Formula, Case, Functional, Remark, Result
ScCpCl adsorbed on Sc/Si-terminated ScSi(010) (axes c < a < b), -, rev-vdW-DF2, the program warned about an electronic state, sum of net atomic Bader charges over the adsorbate -0.32 e; work function shift on adsorption at 1 adsorbate per 1.16 nm² 0.26 eV; top harmonic vibrational frequency of the adsorbed species 3138 cm⁻¹
acac adsorbed on Si-terminated CoSi2(111) precovered with 4.0 Si per nm², "1.49 nm² cell, acac: acetylacetonate", rev-vdW-DF2, the surface itself rearranges, sum of net atomic Bader charges over the adsorbate -0.93 e; ΔΦ (after minus before adsorption) -0.63 eV; top harmonic vibrational frequency of the adsorbed species 3124 cm⁻¹
CF₂ on α-cristobalite SiO₂(101) with 4.9 single silanols per nm², "coverage 0.61 per nm², intact", r2SCAN+rVV10, "at best metastable, as a reacted form is lower in r2SCAN+rVV10", "adsorbate charge state from Bader charge analysis (net charge, electron gain negative) 0.04 e; adsorbate-induced shift of the vacuum level -0.23 eV"
ZnMe2 adsorbed on bare Mo(110), "coverage 0.89 per nm², intact", r2SCAN+rVV10, "at best metastable, as a reacted form is lower in r2SCAN+rVV10", "adsorbate charge state from Bader charge analysis (net charge, electron gain negative) -0.36 e; change in surface work function due to the adsorbate -0.41 eV"
HfCl₄ adsorbed on the clean Cu(110) surface, "coverage 0.93 per nm², intact", r2SCAN+rVV10, -, "adsorbate charge state from Bader charge analysis (net charge, electron gain negative) -0.41 e; change in surface work function due to the adsorbate 0.19 eV"
HF on the clean TiO₂-terminated tetragonal SrTiO₃(001) surface, "coverage 0.83 per nm², intact", r2SCAN+rVV10, "the real surface's reconstruction is left out; at best metastable, as a reacted form is lower in r2SCAN+rVV10", "adsorbate charge state from Bader charge analysis (net charge, electron gain negative) -0.07 e; adsorbate-induced shift of the vacuum level 0.58 eV"
Si₂H₆ adsorbed on the Ru(0001) surface with 2.5 preadsorbed acetylacetonate ligands per nm², "1.59 nm² cell, acac: acetylacetonate", rev-vdW-DF2, an adsorbate has partly split; an adsorbed state may be short-lived; it may split as it lands, sum of net atomic Bader charges over the adsorbate 0.45 e; ΔΦ (after minus before adsorption) -0.10 eV; top harmonic vibrational frequency of the adsorbed species 2107 cm⁻¹
W(C₂H₅)F₃ adsorbate on W(110), -, rev-vdW-DF2, -, sum of net atomic Bader charges over the adsorbate -0.99 e; work function shift on adsorption at 1 adsorbate per 1.14 nm² -0.25 eV; top harmonic vibrational frequency of the adsorbed species 2993 cm⁻¹
"NiCp2 adsorbed on fluorinated monoclinic HfO2(-111), with 18.3 F per nm²", "coverage 0.76 per nm², intact", r2SCAN+rVV10, "the surface is metastable, as it has a lower form; a bond of the surface opens", "adsorbate charge state from Bader charge analysis (net charge, electron gain negative) 0.12 e; adsorbate-induced shift of the vacuum level -0.48 eV; absolute net spin population of the adsorbate from Hirshfeld analysis 1.92 Bohr magnetons"
AlH3(NMe3) adsorbed on bare Rh(111), "coverage 1.01 per nm², intact", r2SCAN+rVV10, "partly dissociated, with a bond stretched by over 18%", "adsorbate charge state from Bader charge analysis (net charge, electron gain negative) 1.24 e; change in surface work function due to the adsorbate -2.54 eV"
Zr(NMe2)4 adsorbed on a free sheet of graphene, "coverage 0.77 per nm², intact", r2SCAN+rVV10, -, "adsorbate charge state from Bader charge analysis (net charge, electron gain negative) 0.01 e; change in surface work function due to the adsorbate -0.08 eV"
AlBr₂ adsorbed at the Al-terminated γ-TiAl(110) surface, -, rev-vdW-DF2, -, sum of net atomic Bader charges over the adsorbate -0.79 e; work function shift on adsorption at 1 adsorbate per 1.37 nm² 0.30 eV; top harmonic vibrational frequency of the adsorbed species 342 cm⁻¹
Mo(N(CH3)2)4 adsorbed on Si-terminated tetragonal MoSi2(112) precovered with 6.1 Cl per nm², 1.65 nm² cell, rev-vdW-DF2, "the surface itself rearranges; includes a transfer of charge that depends on the cell, and is probably overstated; the search may have missed a lower arrangement of the layer; may include a further rebuilding of the surface", sum of net atomic Bader charges over the adsorbate 0.77 e; ΔΦ (after minus before adsorption) -2.07 eV; top harmonic vibrational frequency of the adsorbed species 3054 cm⁻¹
H₂S on NH₂/OH/NH-terminated amorphous Si₂N₂O (1.7/3.4/3.4 groups per nm²), "coverage 0.85 per nm², intact", r2SCAN+rVV10, "one small patch, and a learned potential made the glass; the surface is metastable, as it has a lower form", "adsorbate charge state from Bader charge analysis (net charge, electron gain negative) 0.00 e; adsorbate-induced shift of the vacuum level 0.25 eV"
"CNH₂/IrSi(011), Si-terminated, axes b < a < c", -, rev-vdW-DF2, -, sum of net atomic Bader charges over the adsorbate 0.00 e; work function shift on adsorption at 1 adsorbate per 1.57 nm² -0.68 eV; top harmonic vibrational frequency of the adsorbed species 3504 cm⁻¹
BuNH2 adsorbed on bare Co(0001), "coverage 1.19 per nm², intact", r2SCAN+rVV10, -, "adsorbate charge state from Bader charge analysis (net charge, electron gain negative) 0.04 e; change in surface work function due to the adsorbate -1.37 eV; absolute net spin population of the adsorbate from Hirshfeld analysis 0.07 Bohr magnetons"